At the PBEsol level, a manganese atom occupying a molybdenum lattice site in Zr3MoSi2 (space group Pmc21) (1-in-4 replacement) shows a cell length a of 3.455 Å, a b-axis length of 9.017 Å, a length of lattice vector c of 6.912 Å, a mean dopant-site bond length (CN = 4) of 2.636 Å and a ΔV/V (per-atom volumes) of -0.071 %.

At the MS0 level, Ca2Pd3Sn2 (space group R3m) (remark: doubtful: it includes the strain energy of another functional's geometry) shows an E_form of -0.7 eV/atom.

According to vdW-DF-cx, Ti6PdBi (space group Pm-3) has a near-Fermi-level density of states (DOS, window half-width ≈ 0.4 eV) of 1.162 states/eV per atom.

At the r2SCAN level, Sc5Sb2P2Se (space group C2/m) shows an average nearest-neighbor distance around Sb (CN = 6) of 2.864 Å and an average nearest-neighbor distance around P (CN = 6) of 2.722 Å.

According to MS-B86bl, Al substituting for Ir in L10 VIr (space group P4/mmm) (1 in 16) has a near-Fermi-level density of states (DOS, window half-width ≈ 0.4 eV) of 0.900 states/eV per atom.

According to HSE06, the (110) NaBa2RuO6 surface (space group Fm-3m) (5.8-Å-thick slab) has a calculated energy band gap of 1.4 eV.

According to r2SCAN, V5RuFe4 (space group P4/mmm) (remark: doubtful) has a V/N of 13 Å³ per atom.

At the PBEsol level, the neutral copper vacancy (5-fold site) in MgLa2Cu3Zn4 (space group P-4m2) (30-atom supercell) shows a near-Fermi-level density of states (DOS, window half-width ≈ 0.4 eV) of 0.685 states/eV per atom.

At the r2SCAN level, a (100)-oriented slab of CaRuCuSi2 (approximately 8 Å thick, with Sr on the outermost Ca sites) shows a vacuum work function of 3.6 eV.

According to r2SCAN, YNi2Cu (space group R-3m) has a V/N of 16 Å³ per atom.

At the HSE06 level, Ba2PdS (space group Imma) shows a cell length a of 9.115 Å, a b-axis length of 12.93 Å, a length of lattice vector c of 9.175 Å, a ρ of 5.074 g/cm^3, a ⟨dNN⟩ of 3.212 Å and an average nearest-neighbor distance around S (CN = 6) of 3.217 Å.

According to HSE06, PtAu8Ag6 (space group R-3) has a calculated energy band gap of 0.0 eV.

According to AM05, a gold atom occupying a magnesium lattice site (4-fold site) in beta′-Mg9Si5 (1-in-18 replacement) has a near-Fermi-level density of states (DOS, window half-width ≈ 0.4 eV) of 0.224 states/eV per atom.

According to PBEsol, FeCo23Ni6Cu6 (space group P31m) has a near-Fermi-level density of states (DOS, window half-width ≈ 0.4 eV) of 0.943 states/eV per atom, a spin polarization near EF of -53.51 % and a largest local magnetic moment (spin contribution) of 2.424 Bohr magnetons.

At the HSE06 level, Li2AgMnCl6 (space group P1) shows a calculated largest gap near EF of 2.093 eV, a calculated energy gap between occupied and unoccupied states of 0.788 eV and a largest local magnetic moment (spin contribution) of 3.940 Bohr magnetons.

According to OFR2, a neutral Te interstitial in Pb7Se4Te3 (space group Cm) (42-atom cell, from the pure elements) (remark: doubtful: it includes the strain energy of another functional's geometry) has a formation enthalpy of 1.7 eV.

At the rVV10 level, Pt substituting for Rh (next to 1 P) in Rh2Ni2AsP (space group P4mm) (1 in 8) shows a substitution energy E_sub of 0.7 eV.

According to MACE-MPA-0+D3(BJ) (machine-learned potential), GaSiO3 (space group P-31m) has a K0 of 145 GPa.

According to HSE06+D3(BJ), In2SeS4 (space group C2/m) (remark: doubtful: it includes the strain energy of another functional's geometry) has a ΔE_mix vs. C2/m In2Se5 and C2/m In2S5 of -70.69 meV/atom.

According to HSE06, CoNiInSb (space group Pmma) has a net magnetization of 0.4 Bohr magnetons per atom.

At the r2SCAN level, the neutral copper vacancy in Sc3CuO (space group Cmcm) (30-atom supercell) shows an average outward breathing displacement of the defect's nearest neighbours of 0.000 Å and a largest displacement of a host atom of 0.047 Å.

At the LDA level, the neutral yttrium vacancy (next to 3 Ge and 3 Te) in Y8GaGe3Te4 (space group R-3m) (32 atoms per supercell, pure elements as reference) (remark: doubtful: it includes the strain energy of another functional's geometry) shows a formation enthalpy of 4.9 eV.

According to HSE06, Y2Sc3AlN6 (space group C2) has a calculated largest gap near EF of 1.320 eV and a calculated energy gap between occupied and unoccupied states of 1.320 eV.

According to HSE06, MgHg2STe2 (space group Cm) has a calculated largest gap near EF of 0.846 eV and a calculated energy gap between occupied and unoccupied states of 0.846 eV.

According to mBEEF, W substituting for Zr in Zr3O (space group R-3c) (16.7% W) has a near-Fermi-level density of states (DOS, window half-width ≈ 0.4 eV) of 0.656 states/eV per atom.

According to r2SCAN+rVV10, the (101) surface of Rh4Ni (space group I4/m) (9.4 Å film) has a surface formation energy of 3.1 J/m^2.

According to HSE06, In4Bi3Sb (space group I4mm) (remark: doubtful: it includes the strain energy of another functional's geometry) has an E_form of 0.0 eV/atom.

At the r2SCAN+rVV10+SOC level, Au substituting for Cu in IrCoCuSi (space group F-43m) (1 in 8) shows a near-Fermi-level density of states (DOS, window half-width ≈ 0.4 eV) of 0.603 states/eV per atom.

At the PBEsol level, a rhodium atom occupying a cobalt lattice site in Co4InO8 (space group F-43m) (1-in-8 replacement) shows a near-Fermi-level density of states (DOS, window half-width ≈ 0.4 eV) of 0.813 states/eV per atom, a spin polarization near EF of -29.42 %, a total magnetization of the cell of 1.962 Bohr magnetons and a largest local magnetic moment (spin contribution) of 0.253 Bohr magnetons.

According to r2SCAN, the (100) surface of Ti2RuB2 (space group P4/mbm) (5.8 Å film) has a ⟨dNN⟩ of 2.060 Å, a height difference between the highest and lowest nuclei in the film of 4.794 Å and a separation of the closest pair of atoms of 1.727 Å.

At the r2SCAN level, a niobium atom occupying a tantalum lattice site in Mg3TaPd4 (space group P4/mmm) (1-in-4 replacement) shows a substitution energy E_sub of -0.1 eV.

According to PET-MAD-S 1.6 (machine-learned potential), the (11-20) Sr2SbBr surface (space group R-3m) (11.9-Å-thick slab) has a surface formation energy of 0.6 J/m^2.